Simulation summary

Crystal; Case; Method; Length of the new Zn-Ge bond in the product [Å]
H-terminated Ge(111) with one H per top-layer Ge atom; reaction Ge-H* + ZnEt2 → Ge-ZnEt* + C2H6 (ligand exchange on a hydrogen-ended surface), slab model with a 1.25 nm² lateral cell; r²SCAN+rVV10; 2.37